Computed values

α-Al2O3 (R-3c), interstitial Si, charge +2, no free-carrier scattering, 1e20 defects/cm³, averaged over directions
functional: PBEsol (partly with r²SCAN force constants) + T-matrix and Boltzmann transport
remark: the same calculation in r2SCAN missed its lab check on dopants that give free carriers; the defect's scattering is probably a little low
relative decrease in lattice thermal conductivity κ<sub>L</sub> at 300 K: 35 %
1/κ<sub>defective</sub> − 1/κ<sub>pristine</sub> at 300 K: 15 m K/kW

zinc telluride ZnTe, Zn-site Sn (Sn<sub>Zn</sub>), neutral, Sn relaxed off the site, like an interstitial beside a vacancy, 1e20 defects/cm³
functional: r²SCAN + T-matrix and Boltzmann transport
remark: this method missed its lab check
relative decrease in lattice thermal conductivity κ<sub>L</sub> at 300 K: 54 %
1/κ<sub>defective</sub> − 1/κ<sub>pristine</sub> at 300 K: 66 m K/kW

indium arsenide InAs, In-site Ni (Ni<sub>In</sub>), neutral, 3 unpaired electrons, 1e20 defects/cm³
functional: r²SCAN + T-matrix and Boltzmann transport
remark: this method missed its lab check; leaves out scattering by the defect's spin or reorientation; the change in the bonds probably reaches beyond the atoms calculated; the host's gap nearly or wholly closes in this functional
relative decrease in lattice thermal conductivity κ<sub>L</sub> at 300 K: 30 %
1/κ<sub>defective</sub> − 1/κ<sub>pristine</sub> at 300 K: 18 m K/kW

wurtzite BeO (#186), O-site B (B<sub>O</sub>), charge -3, no free-carrier scattering, 1e20 defects/cm³, averaged over directions
functional: HSE06 (partly with r²SCAN force constants) + T-matrix and Boltzmann transport
remark: the same calculation in r2SCAN missed its lab check on dopants that give free carriers; the defect's scattering is probably a little low
relative decrease in lattice thermal conductivity κ<sub>L</sub> at 300 K: 62 %
1/κ<sub>defective</sub> − 1/κ<sub>pristine</sub> at 300 K: 4.2 m K/kW